formula	case	functional	remark	result
a-Ga-Zn-O (cation ratio Ga:Zn = 5:1)	O atom (bonded to 3 Ga and 1 Zn; 3.06 Å from the defect) at an O vacancy with one H 3.9 Å away (charge -1; as H on metal; the missing O was bonded to 2 Ga and 2 Zn; the metals nearest to the vacant site are Ga at 1.4 Å, Ga at 1.7 Å, Ga at 2.1 Å, Ga at 3.0 Å and Ga at 3.6 Å)	DFT (r2SCAN)	not checked against measurements; a learned potential made the glass; metals trap two of the electrons; without the cell's charged background, about 0.2 eV higher per unit of positive charge; with the core hole its sign may differ	initial-state O 1s binding-energy shift (relative to its element's mean in the defect-free film) 0.50 eV; initial-state O 1s binding-energy shift (relative to the same atom without the defect) -0.30 eV
Ge/Ce co-substituted Pca2₁ Hf$_{0.5}$Zr$_{0.5}$O$_{2}$ (Ge on 3.12% of cation sites, Ce on 3.12% of cation sites)	no applied stress, Hf$_{15}$Zr$_{15}$GeCeO$_{64}$ quasirandom supercell (one configuration), homogeneous reversal via polar-spacer layer interchange	DFT (PBEsol)	not checked against measurements; another path to the same state is lower	switching barrier 77.8 meV per formula unit